Crystal; Symmetry; System; Theory; Remark; Result
Ga₆Ni₂Co (101̄0) surface; P3̄m1; 13.8-Å-thick slab; HSE; doubtful: it includes the strain energy of another functional's geometry; surface energy 1.48 J/m²
KTcCl3; Cc; -; r²SCAN; -; "lattice constant a 8.380 Å; lattice constant b 14.02 Å; lattice constant c 8.799 Å"
RbSbTe₂; R3̄m; neutral interstitial F, 28 atoms/cell; HSE; -; "calculated widest gap near the Fermi level 1.070 eV; calculated gap between filled and empty levels 0.000 eV"
AlGa₃N₃P; Pm; Si substitutional on Ga (site 1 of 3), site fraction 1/12; r2SCAN+D3(BJ)-ATM; -; substitution energy 0.67 eV
FeSi; Pm-3m; (110) surface, 5.8 Å film; r2SCAN+rVV10; -; density of states within about 0.2 eV of the Fermi level 0.646 states/eV per atom
ordered ReS₀.₅SeTe₀.₅; P1̄; Cr substitutional on Re (next to 3 Re, 1 S, 3 Se and 2 Te), site fraction 1/12; r2SCAN+rVV10; -; "calculated widest gap near the Fermi level 0.319 eV; calculated gap between filled and empty levels 0.319 eV"
CoMnNbHf (110) surface; F4̄3m; 8.7-Å-thick slab; GGA-PBEsol; -; "density of states within about 0.2 eV of the Fermi level 0.907 states/eV per atom; spin polarisation near the Fermi level -3.96 %; largest spin moment on one atom 0.654 μB"
AgNb₆BaO₉; I2₁2₁2₁; pair in the far arrangement; optPBE-vdW; doubtful: it includes the strain energy of another functional's geometry; interaction energy of the pair (negative for attraction) 0.092 eV
AgNCO; P2₁/m; Cl substitutional on O, site fraction 1/8; optB88-vdW; doubtful: the moment doesn't fit the electron count, so bands are partly filled on this k-mesh; "calculated widest gap near the Fermi level 2.025 eV; calculated gap between filled and empty levels 0.000 eV"
Al₃Ni₂Ce₂Si₅; Cm; -; r²SCAN; -; volume 16.4 Å³ per atom
AISe; -; (112̄0) slab, ~9 Å thick, indexed on the ordered crystal's axes; GGA-PBEsol; -; ionization potential 5.45 eV
Zn₂IrTa; I4̄m2; neutral antisite Ta on the Ir sublattice, 32-atom simulation cell, with respect to the elemental phases; PET-OMAD-S (machine-learned potential); -; formation energy 2.34 eV
AlB2P2As; C2; (100) surface, 5.1 Å film; r²SCAN; -; ionization potential 5.21 eV
iron hemiboride; I4/mcm; Ru substitutional on Fe, site fraction 1/16; HSE; -; "density of states within about 0.4 eV of the Fermi level 0.275 states/eV per atom; spin polarisation near the Fermi level -23.46 %; net spin moment of the cell 39.95 μB; largest spin moment on one atom 2.942 μB"
anhydrous magnesium sulfate (100) surface; I4̄; 13.1-Å-thick slab; r2SCAN+D3(BJ); -; ionization potential 8.53 eV
TaHf₂SSe₅; -; Bi substitutional on Ta in a sheet, site fraction 1/5; r²SCAN; -; work function 5.07 eV
ZrYN₂; R3̄m; Nb substitutional on Zr, site fraction 1/7; r²SCAN; -; substitution energy 1.70 eV
HfNbPd; P4/nmm; (100) surface, 8.5 Å film; HSE; -; density of states within about 0.2 eV of the Fermi level 0.581 states/eV per atom
PtPd₅Ge₈; P2/m; -; GGA-PBEsol; -; "mean distance from Pt to its 8 nearest neighbours 2.617 Å; mean distance from Pd to its 8 nearest neighbours 2.603 Å"
Al₃NiPt₂; R3m; -; LAK; -; density of states within about 0.4 eV of the Fermi level 0.470 states/eV per atom
ZnCu₂SiS₂Se₂; C2; As substitutional on S, site fraction 1/8; mTASK; -; "calculated widest gap near the Fermi level 1.661 eV; calculated gap between filled and empty levels 0.000 eV"
Zr₄GeC₂S (112̄0) surface; P6̄m2; 5.0-Å-thick slab; r2SCAN+D3(BJ); doubtful: it includes the strain energy of another functional's geometry; surface energy 2.42 J/m²
SnIn (001) surface; Pmmn; 13.4-Å-thick slab; r2SCAN+SOC; -; density of states within about 0.2 eV of the Fermi level 0.359 states/eV per atom
CuMgCa (100) surface; Pbcm; 11.4-Å-thick slab; HSE; -; calculated band gap 0.00 eV